Computed values

Within PBEsol, the O vacancy in Ti3AlC(001)/a-HfO2/Ti3AlC(001) (2.1 Å from the outermost electrode layer at interface 2, site with 2 Hf + 1 Ti nearest neighbours, areal density 7.2×10¹³ cm⁻²) (remark: one site in one model; not checked against measurements) is found to have a defect formation energy at the electrode Fermi level, referenced to O2 molecules of 5.61 eV, an O scavenging energy, site to electrode interstitial (negative if favorable) of 1.27 eV, an energy cost of moving oxygen from this site into an existing carbon vacancy in the electrode (negative when favourable) of -0.34 eV and a ΔE_seg of O from this site to the nearer interface (negative = favourable) of 0.45 eV.
A H–O defect pair (H(i)–O(i)) in monoclinic ZrO2 (P2_1/c) (charge -1, C1 symmetry, local vibrational mode: the 2nd highest of 3, a bend or wag of H across its bond to O) was studied in RPBE at r²SCAN's lattice, where its harmonic vibrational wavenumber equals 967 cm^-1.
Within r²SCAN + Boltzmann transport with a constant mean free path, HfCuSi (Pnma) (after r2SCAN structural relaxation, unit cell with b < a < c) (remark: this method missed its lab check) is found to have a weak-field ordinary Hall coefficient at 295 K with the magnetic field along the a axis of 2.93 ×10⁻¹⁰ m³/C, an ordinary Hall coefficient R0 at 295 K in a weak field parallel to b (negative for electron-like carriers) of 3.69 ×10⁻¹⁰ m³/C, a 295 K low-field ordinary Hall coefficient (B along c, electrons negative, holes positive) of 1.41 ×10⁻¹⁰ m³/C and a direction-averaged initial slope dρ_H/dB of the ordinary Hall resistivity at 295 K (negative if electron-like) of 2.68 ×10⁻¹⁰ m³/C.
A Cl atom (bonded to Mo, and to Al of the surface; one of 4 alike) of intact adsorbed MoCl5 on clean NiAl(110) (adsorbed at a surface density of 1.08 × 10¹⁴ per cm²) was studied in r²SCAN ΔSCF on r²SCAN+rVV10 geometries (remark: its lab check passed, but had no case like this; may be in another magnetic state), where its BE(Cl 2p3/2) relative to the Fermi edge with single-line experimental calibration equals 197.75 eV.
Within RPBE, CaZn2Al2 (I4/mmm) (remark: not checked against measurements) is found to have a (ρ₀λ)_a, constant mean free path of 11.6 ×10⁻¹⁶ Ω m², a resistivity–mean free path product for transport along c, constant-λ approximation of 12.9 ×10⁻¹⁶ Ω m² and an orientation-averaged ρ₀λ figure of merit in the constant-mean-free-path approximation of 12.0 ×10⁻¹⁶ Ω m².
Within HSE06, Ru on In's site in bixbyite In2O3 (Ia-3) (charge +2, spin 3/2, on the In site with 6 O at a mean 2.18 Å, about S6 symmetry, nucleus: In with 6 O at 2.17 to 2.23 Å, 5.08 Å from the atom with the most spin, mean of 6 alike) (remark: the isotropic part lacks core polarization) is found to have a Fermi contact hyperfine parameter a of ¹¹⁵In of -1.65 MHz and an axial hyperfine parameter b for indium-115 (with A∥ = a + 2b) of 0.10 MHz.
Within HSE06, near-interfacial V_O in an amorphous Al2O3/InGa3Zn2O8 bilayer, both layers amorphous (at a depth of 3.1 Å in amorphous Al2O3 from interface 2, 3-fold coordinated by Al) (remark: one site in one model; one charge is only metastable; this method missed its lab check) is found to have a (+1/0) charge transition level above the VBM of amorphous InGa3Zn2O8 of 3.53 eV, a depth of the (+1/0) defect level below the conduction band edge of amorphous InGa3Zn2O8 of -0.67 eV, a (+1/0) charge transition level above the VBM of amorphous Al2O3 of 3.21 eV and a depth of the (+1/0) defect level below the conduction band edge of amorphous Al2O3 of 2.23 eV.
Within LAK on r²SCAN geometries, an O atom (bonded to 2 In and 1 Ga; to 2 In, 1 Ga and 1 Zn without the defect; 2.46 Å from the defect) at an O vacancy holding one H (charge +1; as H on metal; the missing O was bonded to 2 In, 1 Ga and 1 Zn; nearest metals In at 2.1 Å, Zn at 2.2 Å, Ga at 2.2 Å, In at 2.8 Å and Ga at 3.3 Å) in amorphous InGaZnO4 cooled from the melt at 3 K/ps (remark: such values missed their lab check; a learned potential made the glass; includes a lasting rearrangement of the glass) is found to have a ¹⁷O C_Q of -3.00 MHz.
An O atom (bonded to 3 Ga; 3.00 Å from the defect) at an O vacancy holding two H (charge +2; as one H on metal and a hydroxyl; the missing O was bonded to 1 In and 2 Ga; nearest metals Ga at 1.8 Å, In at 2.1 Å, Ga at 2.2 Å, In at 3.3 Å and Ga at 3.6 Å) in indium gallium oxide (amorphous, 1 In per 2 Ga) was studied in r²SCAN (remark: not checked against measurements; a learned potential made the glass; the structure isn't a minimum in HSE06; without the cell's charged background, about 0.2 eV higher per unit of positive charge; with the core hole its sign may differ), where its initial-state O 1s core-level binding energy shift relative to the O average in the defect-free film equals 0.98 eV and its initial-state contribution to the O 1s binding energy shift, referenced to the same atom with no defect present equals 0.35 eV.
Within RPBE//r²SCAN+rVV10, the reaction Ti(acac)4* + 4 H* (on O) → Ti vacancy holding 4 H + Ti(acac)4(g) at a top Ti atom (originally bonded to 5 O) on clean anatase TiO2 (101) slab (surface area of 1.55 nm² per cell) (remark: not checked against measurements; crowded by its periodic images) is found to have an energy to desorb the etch product of -0.59 eV.
The reaction AsH3(g) → AsH2* + H* (dissociative adsorption; AsH2 goes to the Ga atom and H to the Ge atom) at the two atoms of one dimer (bare Ge and bare Ga) on 2×1 reconstruction of the clean Ge(001) surface (A = 2.56 nm² per surface cell) was studied in HSE06-D3(BJ)//r²SCAN+rVV10 (remark: not checked against measurements; the adsorbed state is at another site), where its energy of adsorption before reaction, with negative values for bound states equals -0.89 eV.
P42/nmc ZrO2 containing 6.25 cation% Al, 6.25 cation% Sc and compensating vacancies on 3.12% of O sites (relaxed lattice parameters and positions (zero stress), one Zr28Al2Sc2O62 SQS, no configurational averaging) was studied in r²SCAN+rVV10 (remark: the tetragonal cell is distorted, and is tetragonal only on average), where its effective coordination number of Al equals 4.0, its mean bond distance of Al to its bonded neighbours equals 1.801 Å, its effective coordination number of Zr equals 6.6, its mean bond distance of Zr to its bonded neighbours equals 2.146 Å, its effective coordination number of Sc equals 6.0 and its mean bond distance of Sc to its bonded neighbours equals 2.142 Å.
Within HSE06, a-In-Ga-Zn-O (In:Ga:Zn = 1:1:2) containing an H_i defect (average of 8 sites where the hydroxyl oxygen has 1 In and 2 Zn neighbors) (remark: a learned potential made the glass; not checked against measurements) is found to have a minimum activation energy for a single proton jump to another O, charge state +1 of 0.79 eV.
Substitutional Ga on the Si site at the (111) intrinsic stacking fault in SiC (F-43m) (charge state -1) was studied in r²SCAN (VASP), where its Bader charge on Ga at the site closest to the fault plane equals 1.3 e, its d_min(Ga–C) at the site closest to the fault plane equals 2.000 Å, its distance of the Ga atom from its nominal position when occupying the site nearest the fault plane equals 0.01 Å, its net atomic charge of Ga from Bader analysis, far from the fault equals 1.3 e, its distance from Ga to its nearest C neighbor in the bulk-like region far from the fault equals 1.995 Å and its off-site shift Δr(Ga) at a site remote from the fault equals 0.00 Å.
A surface Mo atom (bonded to 2 O and 10 Mo, and to N of the adsorbate; 1.1 Å below the adsorbate-free surface's top heavy atom) beside intact adsorbed Hf(NMe2)4 on Mo(110), with half a layer of O in threefold hollows (2×1) (coverage 0.89 per nm²) was studied in RPBE ΔSCF on r²SCAN+rVV10 geometries (remark: its lab check passed, but had no case like this; partly dissociated, with a bond stretched by over 18%; at best metastable, as a reacted form is lower), where its BE(Mo 3d5/2) relative to the Fermi edge with single-line experimental calibration equals 228.32 eV and its Mo 3d5/2 chemical shift referenced to the substrate's own Mo 3d5/2 line equals 0.42 eV.
Within r²SCAN+rVV10, InMe3 adsorbed on bare hexagonal La2O3(0001) (molecularly adsorbed at 0.83 per nm²) is found to have a deformation energy of the surface of 0.12 eV, a distortion energy of the adsorbate, E_dist,ads of 0.13 eV, an interaction energy between the deformed adsorbate and the deformed surface of -1.98 eV and a change in nonlocal dispersion energy on adsorption of -0.45 eV.